Computed values

PBE gives a 2D slab of AuHO2 (-0.75% uniaxial strain along a shortest lattice vector) a unit-cell parameter b of 4.600 Å, a separation of the outermost nuclei along the surface normal of 1.139 Å, a minimum first-shell distance around H of 1.066 Å, a maximum first-shell bond length around hydrogen of 1.066 Å and an in-plane transverse strain of 0.274 %.
PBEsol predicts that WMoO4 [No. 65] (at 8 GPa) (remark: doubtful) has a unit-cell parameter b of 6.928 Å.